DFT results

At the r2SCAN+D4 level, a (11-1)-oriented surface of C$_2$F$_6$ (C2/m, no. 12) shows an E$_{surf}$ of 0.07 J/m2.

At the r2SCAN level, BaS$_3$ (P-42$_1$m, no. 113) shows a bulk modulus of 38 GPa.

At the r2SCAN level, La$_2$GdO$_3$ (Immm, no. 71) shows a bulk modulus of 139 GPa.

At the r2SCAN level, a (081)-oriented surface of Mo$_5$B$_6$ (Cmmm, no. 65) shows a vacuum work function of 4.79 eV.